Computed values

Calculations on the (10-10) facet of TiPd7Cu4 (P-3m1) (3.7 Å film) with r2SCAN+SOC yield a work function of 4.71 eV.
With HSE06, we obtain for Hf4C2AsTe (P-6m2) a computed band gap of 0.00 eV.
With HSE12s, we obtain for a sheet of Ge4Se3Te (P21/m) (2 layers) an electron affinity of 3.43 eV.
With LDA, we obtain for a film with its surfaces parallel to the (010) planes of TiRu3Al2 (about 13 Å thick ({110} on the underlying cubic axes)) a work function of 4.93 eV.